Calculations on cubic USb (uranium monoantimonide) [Pm-3m] with HSE06 yield a heat of formation of -0.79 eV atom⁻¹. As measured, USb (Fm-3m) has a formation enthalpy of -139 kJ/mol (298.15 K, direct reaction calorimetry).

With r2SCAN, we obtain for HfZr4MoSi4 [P4/m] a mean atomic volume of 17.8 Å3/atom.

With GW (G0W0 from r2SCAN), we obtain for trigonal CdBeSeTe [P3m1] a calculated minimum vertical band gap of 2.512 eV.

With r2SCAN, we obtain for orthorhombic PtPdB [Fdd2] a mean atomic volume of 12.9 Å3/atom.